Calculated properties

| crystal | symmetry | measured | theory | theoretical band gap [eV] |
|---|---|---|---|---|
| S2 Sc4 Si1 | Cmc21, no. 36 | - | r2SCAN | 0.00 |
| Li1 Mo1 O6 V1 | Cm, no. 8 | - | an optimally tuned hybrid with spin-orbit coupling | 4.61 |
| Ca3 O7 Sn2 | Cmc21, no. 36 | - | HSE06 | 4.49 |
| La2Ir2Cd | C2/c | - | HSE06 | 0.00 |
| Mn1 O6 Ti2 Zn1 | R3, no. 146 | - | HSE06 | 3.58 |
| Fe3 Li5 O10 Ti2 | P1, no. 1 | - | HSE06 | 1.47 |
| La1 Mn1 O6 Sb1 Sr1 | P21, no. 4 | - | HSE06 | 3.04 |
| Bi16 O25 | I-42m, no. 121 | - | HSE06 | 0.57 |
| selenium hexafluoride | R-3, no. 148 | - | r2SCAN+rVV10 | 5.30 |
| Sb2TeSe2 | R3m | - | HSE06 | 0.64 |
| In2 Se1 Te2 | Cc, no. 9 | - | DD-RSH-CAM with spin-orbit coupling | 1.76 |
| Ca1 Co1 La1 Nb1 O6 | P21, no. 4 | - | HSE06 | 3.88 |
| Ac1 Nb1 O4 | I41/a, no. 88 | - | HSE06 | 6.05 |
| As1 Br1 F8 O1 | Pna21, no. 33 | - | HSE06 | 5.89 |
| Ir5 Rh1 | P4/mmm, no. 123 | - | r2SCAN+rVV10 | 0.00 |
| ordered CdTe0.2S0.8 | I-4m2, no. 119 | CdTe0.2S0.8 (alloy, wurtzite, P63mc): optical gap = 2.0 eV (film, direct allowed transition, optical transmission) | HSE06 | 1.38 |